Calculated properties

Al₅NiRu₄ (space group P4/mmm)
functional: r2SCAN-L
computed VBM–CBM gap: 0.00 eV

ordered Mg₀.₄Zn₀.₆Te (space group I4̄m2)
functional: WC
computed VBM–CBM gap: 1.67 eV